| compound | theory | molar reaction enthalpy ΔrH at T = 298 K [kJ mol⁻¹] |
|---|---|---|
| gas-phase abstraction reaction Al(CH₃CH(CH₃)O)(CH₃)₂ + CF₃ → Al(CH₃CH(CH₂)O)(CH₃)₂ + CHF₃ | CCSD(T)//ωB97X-D3(BJ) | -16.9 |